Computed values

Formula & Space group & System & observed & Method & Remark & Result \\
\hline
HgZnSe$_{2}$ & P3m1 & - & - & SevenNet-0 (machine-learned potential) & - & E$_{form}$ -0.44 eV atom⁻¹ \\
AsAl$_{2}$BN$_{4}$ & Pm & under biaxial strain of -0.75% in the (001) plane & - & PET-OMat-S (machine-learned potential) & - & atomic volume 9.7 Å^3/atom \\
RuBiO$_{3}$ & Pm$\bar{3}$m & - & - & r²SCAN & - & DOS within ~0.2 eV of E$_{F}$ 0.578 states/eV per atom; degree of spin polarisation around E$_{F}$ -74.58 %; maximum spin magnetic moment on a single atom 0.674 μB \\
ScAlO3 & C2/m & - & ScAlO3 (perovskite, Pnma): shear modulus = 140 GPa (isotropic aggregate) & MACE-MPA-0+D3(BJ) (machine-learned potential) & - & VRH shear modulus G 44.42 GPa; E$_{VRH}$ 122.6 GPa \\
Zr$_{2}$WTiSi$_{4}$ & Pm & - & - & r²SCAN & - & DOS within ~0.2 eV of E$_{F}$ 0.474 states/eV per atom \\
PtZn$_{3}$Se$_{3}$Te & P4/mmm & - & - & r²SCAN & - & volumetric mass density 8.004 g cm⁻³; mean nearest-neighbour distance 2.696 Å; a-axis length 5.392 Å; lattice parameter c 5.393 Å; average Zn-site bond length (6 nearest neighbors) 2.696 Å \\
Ti$_{3}$V$_{3}$GaGe & R3 & - & - & LDA & - & DOS within ~0.2 eV of E$_{F}$ 1.676 states/eV per atom \\
In$_{5}$GaAlN$_{7}$ & R3m & under biaxial strain of -2.4% in the (0001) plane & - & PBE & - & atomic volume 14.1 Å^3/atom \\
Hf$_{3}$SnO$_{8}$ & P$\bar{4}$m2 & at a pressure of 12 GPa & - & MACE-MPA-0 (machine-learned potential) & - & atomic volume 10.7 Å^3/atom \\
BaGaSnH & P3m1 & - & - & PBE & - & lowest zone-centre optic mode frequency (negative when imaginary) 86.39 1/cm \\
In$_{4}$TeSe$_{2}$S & Fmm2 & - & - & LDA & - & calculated bandgap energy 0.00 eV \\
Pb$_{3}$NAs & Pnma & - & - & PBEsol & - & E$_{form}$ 0.36 eV atom⁻¹ \\
W$_{6}$Ag & Fmmm & under biaxial strain of +1.6% in the (100) plane & - & PBEsol & - & atomic volume 16.2 Å^3/atom \\
LaYRu$_{6}$Si$_{4}$ & Pmmm & under biaxial strain of -2% in the (010) plane & - & PBEsol & - & DOS within ~0.4 eV of E$_{F}$ 0.710 states/eV per atom; elastic strain energy 13.96 meV atom⁻¹; ⟨σ$_{∥}$⟩ (tension positive) -7.158 GPa \\
Mo$_{2}$S$_{3}$Se & P$\bar{6}$m2 & - & - & LDA & doubtful: it includes the strain energy of another functional's geometry & relative energy vs. P3m1 ordering 2.264 meV atom⁻¹ \\
CsRbSnCl$_{6}$ & F$\bar{4}$3m & - & - & PBEsol & doubtful & hole effective mass (harmonic mean over directions) 1.567 m_e \\